Calculated properties

InB₄N₃As₂ in #8 was studied in r2SCAN+D3(BJ), where its average nearest-neighbor distance at the 2-coordinate In site equals 2.145 angstrom.
PbCaTi₂O₆ in #123 (at 8 GPa) was studied in r²SCAN, where its calculated direct gap Eg,dir equals 2.575 eV.